Simulation summary

Within hybrid DFT (HSE06), NaCuS2 (space group Pnnm) is found to have a calculated least direct gap of 1.90 eV and a calculated band gap with spin-orbit coupling of 1.39 eV.